Compound; System; Method; Remark; Solution energy, taking up bixbyite Y2O3 and H2O and giving off monoclinic ZrO2 [eV per Y]
polar o-phase (Pca21) ZrO2 (001) film with 6 layers of metal ions and vacuum on both sides; polar axis c, 1×2 cell, with 2 × (OH⁻ added on the positive face and H⁺ added on the negative face), doped with 1 Y for Zr and 1 interstitial H per 53 Å² cell, dopants in the middle layers; one-shot HSE06 on r2SCAN+rVV10 orbitals and geometries; not checked against measurements; -0.090